DFT results

When WVIr2 (space group P4/mmm) is calculated with optB88-vdW, the near-Fermi-level density of states (DOS, window half-width ≈ 0.2 eV) is 0.850 states/eV per atom and the average electron speed at the Fermi level is 4.613 10⁵ m/s.
When cubic Ir<sub>4</sub>PtNb (space group No. 216) is calculated with DFT-r2SCAN, the near-Fermi-level density of states (DOS, window half-width ≈ 0.2 eV) is 1.129 states/eV per atom.